When the (110) surface plane of InN (indium(III) nitride) (space group F$\bar{4}$3m) (8.8 Å film) is calculated with r2SCAN, the calculated energy band gap is 0.59 eV. Experimentally, bulk InN (zincblende, F-43m) has a band gap of 0.61 eV (direct).
When ZrCuSiAs (space group P4/nmm) is calculated with PBE, the electronic density of states near the Fermi level (within about 0.4 eV) is 0.186 states/eV per atom.
We ran r2SCAN on the (11$\bar{2}$0) surface plane of InGaBi$_{2}$ (space group R$\bar{3}$m) (6.4 Å film) and found that its E$_{vac}$ − E$_{F}$ is 4.07 eV.
When the (100) surface plane of D023 zirconium trialuminide (6.0 Å film) is calculated with r2SCAN, the E$_{vac}$ − E$_{F}$ is 4.36 eV. Experiment gives ZrAl3 (phase not stated) a work function of 3.31 eV (1400 K, approximate).
We ran PBEsol on a sheet of alpha-MoCl3 (space group C2/m) (1 layer) and found that its highest spin magnetic moment among all atomic sites is 0.754 μB.
We ran PBE on Hf$_{2}$TiC$_{3}$ (space group P$\bar{3}$m1) and found that its lattice constant a is 3.223 angstrom, its cell length c is 7.859 angstrom, its calculated density is 10.35 g/cm3, its average nearest-neighbor distance ⟨d$_{NN}$⟩ is 2.264 angstrom and its minimum interatomic distance is 2.229 angstrom.
When the (0001) surface plane of α-quartz silicon dioxide (space group P3$_{2}$21) (9.1 Å film) is calculated with PBE+D3(BJ) (remark: doubtful: it includes the strain energy of another functional's geometry), the E$_{surf}$ is 2.42 J/m2. Experiment gives SiO2 (quartz, P3121) a mean surface energy of 0.78 J/m² (powder).
We ran GFN1-xTB (tight binding) on Tl substituting for Sn in SnGe5Si2 (space group P3m1) (1 in 4) and found that its electronic density of states near the Fermi level (within about 0.4 eV) is 0.141 states/eV per atom.
We ran SCAN on the (11-20) surface of CaBe2As2 (space group P-3m1) (11.4 Å film) and found that its electron affinity (EA) is 2.74 eV.
We ran PBE+D3 on H$_\text{i}^{0}$ in Ga$_{8}$Se$_{7}$S (space group P1) (32-atom cell, from the pure elements) (remark: doubtful: it includes the strain energy of another functional's geometry) and found that its ΔE$_{f}$ is 1.57 eV.
We ran PBEsol on the (010) surface plane of AuAl (space group P2$_{1}$/m) (7.0 Å film) and found that its E$_{vac}$ − E$_{F}$ is 4.29 eV.
We ran PBE on the (11$\bar{2}$0) surface plane of PdHfO$_{3}$ (space group R$\bar{3}$) (11.0 Å film) (remark: doubtful: the cells may differ in a second way, such as a distortion that only some of them made, so their differences needn't come from the stated change) and found that its average nearest-neighbor distance ⟨d$_{NN}$⟩ is 2.022 angstrom and its minimum interatomic distance is 1.906 angstrom.
We ran r2SCAN on the (11$\bar{2}$0) surface plane of NbSiC$_{2}$ (space group R3m) (8.0 Å film) and found that its electronic density of states near the Fermi level (within about 0.2 eV) is 0.249 states/eV per atom.
When V$_\text{O}^{0}$ (next to 2 H) in szomolnokite (H$_{2}$FeSO$_{5}$) (36-atom cell) is calculated with AM05 (remark: not the ground state), the total spin magnetic moment of the cell is 16 μB and the highest spin magnetic moment among all atomic sites is 3.611 μB.
We ran LDA on the (10$\bar{1}$0) surface plane of B4 magnesium sulphide (13.9 Å film) and found that its calculated smallest valence-to-conduction band gap at the same k-point is 3.150 eV.
When V$_\text{Y}^{0}$ in YNbO$_{4}$ (yttrium orthoniobate) (space group P2/c) (24-atom cell, from the pure elements) is calculated with PBEsol, the ΔE$_{f}$ is 14.82 eV.